| crystal | symmetry | case | functional | remark | result | experiment |
|---|---|---|---|---|---|---|
| Al$_{x}$Ga$_{1-x}$N (x = 0.1875)/In$_{x}$Ga$_{1-x}$N (x = 0.375) on In$_{0.1}$Ga$_{0.9}$N(0001) | - | - | HSE06+SOC | this method failed a lab check: barrier for holes | valence band discontinuity ΔE$_{v}$ (positive if higher in the first layer) -0.437 eV | - |
| TlPbBiMg3In2O12 | R3 | - | derived from HSE06 and from an estimate of the branch point (r²SCAN) | - | shifted CNL position E$_{CNL}$ − E$_{C}$ 1.180 eV | - |
| InAs0.75P0.25/In0.375Al0.625As on InAs0.625P0.375(001) | - | - | HSE06+SOC | - | conduction band discontinuity ΔE$_{c}$ (positive if higher in the second layer) 0.698 eV; valence band discontinuity ΔE$_{v}$ (positive if higher in the first layer) 0.0978 eV; computed E$_{g}$(first layer) 0.547 eV; computed E$_{g}$(second layer) 1.34 eV | - |
| In$_{0.375}$Al$_{0.625}$P$_{0.9375}$Sb$_{0.0625}$/Zn$_{0.6875}$Mg$_{0.3125}$S$_{0.125}$Se$_{0.875}$ on GaAs(110) | - | - | HSE06+SOC | this method failed a lab check: barrier for electrons | conduction band discontinuity ΔE$_{c}$ (positive if higher in the second layer) -0.00488 eV | - |
| TiNi$_{9}$Ge$_{2}$ | P$\bar{3}$m1 | - | DFT (r2SCAN) | - | total magnetic moment per atom 0.0 Bohr magnetons per atom | - |
| tetragonal SrMoO$_{4}$(001)/sulvanite-type Cu$_{3}$VSe$_{4}$(100) interface | - | - | r²SCAN+rVV10 with HSE06 band edges | - | valence band discontinuity ΔE$_{v}$ (positive if higher in the film) -2.44 eV; conduction band discontinuity ΔE$_{c}$ (positive if higher in the film) 1.05 eV | - |
| Sc$_{3}$MgN | Pm$\bar{3}$m | (210) slab | DFT (r2SCAN) | - | surface energy γ 1.6 J/m² | - |
| β-Ga$_{2}$O$_{3}$/β-Al$_{0.25}$In$_{0.25}$Ga$_{1.5}$O$_{3}$ on β-Ga$_{2}$O$_{3}$(001) | - | - | a dielectric-dependent hybrid+SOC | this method failed a lab check: barrier for holes | valence band discontinuity ΔE$_{v}$ (positive if higher in the first layer) -0.00674 eV | - |
| Y$_{3}$P | P6$_{3}$/mmc | - | DFT-PBEsol | - | volume 28 Å^3/atom | - |
| rock-salt NaI(100) covered by fcc Pt(100) | - | - | r²SCAN+rVV10 | this method failed a lab check: work of separation | ideal work of separation 0.898 J/m² | - |
| Fm-3m Au(100) on P4/nmm SnO(001) | - | - | r²SCAN+rVV10 | - | shortest interatomic distance across the interface 2.58 Å; interfacial dipole energy 1.23 eV | - |
| Fm-3m KF(100) on Pna21 MgSiN2(100) | - | - | r²SCAN+rVV10 with HSE06 band edges | - | valence band discontinuity ΔE$_{v}$ (positive if higher in the film) -3.25 eV; conduction band discontinuity ΔE$_{c}$ (positive if higher in the film) -0.442 eV | - |
| trigonal HfS$_{2}$(0001)/TiO$_{2}$(101) (I4$_{1}$/amd) interface | - | - | r²SCAN+rVV10 with HSE06 band edges | - | valence band discontinuity ΔE$_{v}$ (positive if higher in the film) 1.61 eV; conduction band discontinuity ΔE$_{c}$ (positive if higher in the film) -0.132 eV | - |
| 4H SiC(10$\bar{1}$0) covered by cubic ScSb(100) | - | - | r²SCAN+rVV10 | - | shortest interatomic distance across the interface 2.19 Å; interfacial dipole energy -0.522 eV | - |
| Fm-3m SrCl2(110) on Fddd Sc2Se3(001) | - | - | r²SCAN+rVV10 | - | ideal work of separation 0.529 J/m²; shortest interatomic distance across the interface 2.50 Å; interfacial dipole energy -0.742 eV | - |
| Ca$_{5}$Si$_{3}$/Si(110) contact | - | - | DFT (r2SCAN) | - | interfacial energy γ 0.565 J/m² | - |
| cubic TbHg(110) covered by B2 YAg(110) | - | - | r²SCAN+rVV10 | - | ideal work of separation 2.40 J/m²; shortest interatomic distance across the interface 3.11 Å; ΔΦ (film relative to the substrate) -0.377 eV | - |
| Fm-3m NaCl(100) on P-43m Cu3NbSe4(110), fit 3 | - | - | r²SCAN+rVV10 with HSE06 band edges | - | valence band discontinuity ΔE$_{v}$ (positive if higher in the film) -3.54 eV; conduction band discontinuity ΔE$_{c}$ (positive if higher in the film) 0.999 eV | - |
| w-BN | P6$_{3}$mc | - | r²SCAN+rVV10 | - | formation energy -1.4 eV atom⁻¹ | formation enthalpy -262 kJ/mol, or -1.36 eV/atom (w-BN (wurtzitic), 298 K, derived from measured w-BN to h-BN transformation enthalpy, differential scanning calorimetry) |
| single-layer PtTe$_{2}$ in contact with TiS$_{2}$ | - | - | r²SCAN+rVV10 | - | unrelaxed work of separation W$_{sep}$ 0.311 J/m²; height of the monolayer above the substrate surface 3.29 Å; work function Φ of the contact 5.92 eV; change in vacuum level upon adsorption of the 2D material -1.00 eV | - |
| tetragonal MnAl(001) on top of cubic ZnS(100), coincidence cell 2 | - | - | r²SCAN+rVV10 with HSE06 band edges | this method failed a lab check: a barrier's change between two metals on one substrate | Schottky barrier Φ$_{n}$ 1.86 eV; Schottky barrier Φ$_{p}$ 1.54 eV | - |
| rock-salt KF(100)/orthorhombic ZnGeN$_{2}$(010) interface | - | - | r²SCAN+rVV10 with HSE06 band edges | - | valence band discontinuity ΔE$_{v}$ (positive if higher in the film) -4.42 eV; conduction band discontinuity ΔE$_{c}$ (positive if higher in the film) 0.719 eV | - |
| PtSe2 on MoTe2 | - | - | HSE06 with r²SCAN's spin-orbit shift | - | computed E$_{g}$(bottom layer) 1.37 eV; computed E$_{g}$(top layer) 1.74 eV | - |
| fluorite-type HgF$_{2}$(111) covered by tetragonal TiAl(001) | - | - | r²SCAN+rVV10 | - | shortest interatomic distance across the interface 1.89 Å; interfacial dipole energy -1.70 eV | - |